Simulation summary

According to r²SCAN, C_i diffusion in cubic Mo3Al (Pm-3n, No. 223) (at the highest saddle for diffusion in three dimensions, C next to 3 Mo and 2 Al) has a shortest C-Mo distance of 1.91 Å, a shortest C-Al distance of 2.15 Å, a distance of C from the nearest ideal Mo site of 1.56 Å and a length of C's hop of 1.39 Å.